First-principles data

| Crystal | Symmetry | Case | Method | Remark | Result |
|---|---|---|---|---|---|
| Ga2Al2PAs3 | R3m | (11-20) surface, 5.9 Å film | LDA | - | mean distance to the nearest neighbour 2.383 Å; distance between the film's outermost nuclei 4.452 Å; shortest distance between two atoms 2.304 Å |
| orthorhombic In3AsSb2 | Imm2 | (010) face, 13.5 Å thick film | PBEsol | - | mean distance to the nearest neighbour 2.694 Å; distance between the film's outermost nuclei 11.83 Å; shortest distance between two atoms 2.611 Å |
| tetragonal In4CuAu | I422 | (100) face, 6.8 Å thick film | PBEsol | - | mean distance to the nearest neighbour 2.722 Å; distance between the film's outermost nuclei 5.602 Å; shortest distance between two atoms 2.658 Å |
| TiGe2O6 | C2 | (001) surface, 5.8 Å film | PBEsol | - | mean distance to the nearest neighbour 1.721 Å; distance between the film's outermost nuclei 2.881 Å; shortest distance between two atoms 1.690 Å |
| HfWO4 | Cmmm | (010) surface, 10.4 Å film | r²SCAN | - | mean distance to the nearest neighbour 1.981 Å; distance between the film's outermost nuclei 9.399 Å; shortest distance between two atoms 1.879 Å |
| MoTaGe2Si2 | - | (100) slab, thickness ≈ 8 Å, indices referred to the ordered cell, Ti substituted for the outermost Ge | PBEsol | - | mean distance to the nearest neighbour 2.612 Å; height between the outermost atoms 6.812 Å; distance from a replaced site to the nearest atom of the rest of the film 2.587 Å |
| w-BN | P63mc | (11-20) surface, 7.7 Å film | PBE | - | mean distance to the nearest neighbour 1.499 Å; distance between the film's outermost nuclei 6.292 Å; shortest distance between two atoms 1.417 Å |
| Sc2GaN3 | I4/mmm | (001) surface, 6.6 Å film | PBEsol | - | mean distance to the nearest neighbour 2.098 Å; distance between the film's outermost nuclei 4.231 Å; shortest distance between two atoms 2.079 Å |
| ScAlN2 | P3m1 | (11-20) surface, 6.7 Å film | PBEsol | - | mean distance to the nearest neighbour 1.888 Å; distance between the film's outermost nuclei 5.220 Å; shortest distance between two atoms 1.814 Å |
| orthorhombic GaIn2P2As | Imm2 | (010) face, 18.4 Å thick film | r²SCAN | - | mean distance to the nearest neighbour 2.443 Å; distance between the film's outermost nuclei 16.67 Å; shortest distance between two atoms 2.362 Å |
| fcc Co | - | (111) face, 4.0 Å thick film | PBEsol | - | mean distance to the nearest neighbour 2.359 Å; distance between the film's outermost nuclei 1.888 Å; shortest distance between two atoms 2.359 Å |
| BiNa | - | (110) slab, ~7 Å thick ({100} of the parent cubic lattice), outermost Na replaced by Pb | PBE | - | mean distance to the nearest neighbour 3.445 Å; height between the outermost atoms 5.096 Å; distance from a replaced site to the nearest atom of the rest of the film 3.451 Å |
| MnP-type FeP | - | (100) face, 7.6 Å thick film | PBEsol | not the ground state | mean distance to the nearest neighbour 2.203 Å; distance between the film's outermost nuclei 6.944 Å; shortest distance between two atoms 2.177 Å |
| tetragonal NiCoTiSi6 | I4mm | (100) face, 5.4 Å thick film | LDA | - | mean distance to the nearest neighbour 2.306 Å; distance between the film's outermost nuclei 4.114 Å; shortest distance between two atoms 2.219 Å |
| monoclinic Cu4Co | C2/m | (100) face, 7.3 Å thick film | PBEsol | - | mean distance to the nearest neighbour 2.456 Å; distance between the film's outermost nuclei 6.384 Å; shortest distance between two atoms 2.443 Å |
| L11 CuNi | R-3m | (11-20) surface, 7.4 Å film | PBEsol | - | mean distance to the nearest neighbour 2.402 Å; distance between the film's outermost nuclei 6.165 Å; shortest distance between two atoms 2.346 Å |
| rhombohedral TaSeS | R3m | two-dimensional crystal, 1-layer slab | PBE+D3(BJ) | - | mean distance to the nearest neighbour 2.514 Å; height between the outermost atoms 3.244 Å; lattice constant a 3.375 Å |
| B2 CoSi | - | (110) face, 5.9 Å thick film | PBE | - | mean distance to the nearest neighbour 2.365 Å; distance between the film's outermost nuclei 4.104 Å; shortest distance between two atoms 2.314 Å |
| monoclinic AlIn6 | C2/m | (100) face, 5.8 Å thick film | PBE | - | mean distance to the nearest neighbour 3.132 Å; distance between the film's outermost nuclei 4.543 Å; shortest distance between two atoms 3.087 Å |
| rhombohedral ordered Cd0.5Hg0.5Se0.5Te0.5 | R3m | (11-20) face, 9.1 Å thick film | PBE | - | mean distance to the nearest neighbour 2.699 Å; distance between the film's outermost nuclei 7.680 Å; shortest distance between two atoms 2.641 Å |
| cubic IrSi | P213 | (001) face, 4.7 Å thick film | r²SCAN | - | mean distance to the nearest neighbour 2.393 Å; distance between the film's outermost nuclei 2.907 Å; shortest distance between two atoms 2.390 Å |
| HgCd2SeTe2 | I-4m2 | (100) surface, 9.2 Å film | PBE | - | mean distance to the nearest neighbour 2.736 Å; distance between the film's outermost nuclei 7.479 Å; shortest distance between two atoms 2.622 Å |
| orthorhombic PtCoSi2 | Pmc21 | (010) face, 5.9 Å thick film | r²SCAN | - | mean distance to the nearest neighbour 2.261 Å; distance between the film's outermost nuclei 4.630 Å; shortest distance between two atoms 2.227 Å |
| AuCrO2 | R-3m | (11-20) surface, 9.1 Å film | PBE | - | mean distance to the nearest neighbour 1.985 Å; distance between the film's outermost nuclei 7.489 Å; shortest distance between two atoms 1.899 Å |